We ran PBEsol on a neutral Sb monovacancy (VSb) (site 2 of 2) in orthorhombic In₂Ga₄P₃Sb₃ in No. 25 (periodic cell with 24 atoms) and found that its density of states N(E) averaged over approximately EF ± 0.4 eV is 0.194 states/eV per atom. We ran LAK on orthorhombic HfSi₅C₄Ge₂ in No. 25 and found that its density of states N(E) averaged over approximately EF ± 0.4 eV is 0.150 states/eV per atom. When monoclinic ordered Au₂PbAs₁.₅Sb₀.₅ in No. 8 is calculated with TPSS, the density of states N(E) averaged over approximately EF ± 0.4 eV is 0.380 states/eV per atom. We ran PBE on a P atom occupying a Se lattice site (PSe) (3-fold site) in triclinic Ir₃Te₄Se₄ in No. 2 (1 out of 12) and found that its density of states N(E) averaged over approximately EF ± 0.4 eV is 0.355 states/eV per atom. When a neutral Nb monovacancy (VNb) in A15 Nb₃Ga in No. 223 (periodic cell with 32 atoms) is calculated with PBE, the density of states N(E) averaged over approximately EF ± 0.4 eV is 1.147 states/eV per atom. When a Mo atom occupying a Ta lattice site (MoTa) (site 2 of 3) in orthorhombic ordered Ta₀.₇₅Nb₀.₂₅N in No. 25 (1 out of 12) is calculated with PBEsol, the density of states N(E) averaged over approximately EF ± 0.4 eV is 0.087 states/eV per atom. We ran PBEsol on neutral antisite W on the Ir sublattice (WIr) in tetragonal WIrO₆ in No. 123 (periodic cell with 32 atoms) and found that its density of states N(E) averaged over approximately EF ± 0.4 eV is 0.373 states/eV per atom. We ran PBE on a Sr atom occupying a Ce lattice site (SrCe) in rhombohedral CeLaH₄ in No. 166 (doped with 25% strontium) and found that its density of states N(E) averaged over approximately EF ± 0.4 eV is 0.960 states/eV per atom, its spin polarization near the Fermi level is 60.22 %, its net spin magnetization integrated over the cell is 3.1 Bohr magnetons and its maximum spin magnetic moment on a single atom is 0.744 Bohr magnetons. When C substituting for As (next to 3 In and 3 Sc) in ScInAlAs3 in P3m1 (16.7% C) is calculated with r2SCAN, the density of states N(E) averaged over approximately EF ± 0.4 eV is 0.304 states/eV per atom. We ran PBEsol on a Mn atom occupying a Cu lattice site (MnCu) in trigonal RuCu₂Al₆ in No. 164 (1 out of 8) and found that its density of states N(E) averaged over approximately EF ± 0.4 eV is 0.434 states/eV per atom, its spin polarization near the Fermi level is -1.65 %, its net spin magnetization integrated over the cell is 2.238 Bohr magnetons and its maximum spin magnetic moment on a single atom is 2.042 Bohr magnetons. When monoclinic HfZrTiN₃ in No. 5 is calculated with LAK, the density of states N(E) averaged over approximately EF ± 0.4 eV is 0.380 states/eV per atom. We ran GFN1-xTB (tight binding) on trigonal TiPt₂Se₆ in No. 164 and found that its density of states N(E) averaged over approximately EF ± 0.4 eV is 0.832 states/eV per atom. We ran PBE on a (010) slab of orthorhombic nickel monophosphide in No. 61 (film thickness 6.9 Å) and found that its density of states N(E) averaged over approximately EF ± 0.4 eV is 0.473 states/eV per atom. When a Cd atom occupying a Zn lattice site (CdZn) in tetragonal Th₂Zn in No. 140 (doped with 12.5% cadmium) is calculated with r²SCAN+D3(BJ)-ATM, the density of states N(E) averaged over approximately EF ± 0.4 eV is 1.021 states/eV per atom. When an Y atom occupying a La lattice site (YLa) (8-fold site) in hexagonal La₅Sb₃ in No. 193 (1 out of 20) is calculated with PBE, the density of states N(E) averaged over approximately EF ± 0.4 eV is 1.040 states/eV per atom. When a neutral interstitial B atom (Bᵢ) in monoclinic ordered Hf₀.₅Ti₀.₅MoSi₂ in No. 12 (periodic cell with 32 atoms) is calculated with r2SCAN, the density of states N(E) averaged over approximately EF ± 0.4 eV is 0.347 states/eV per atom.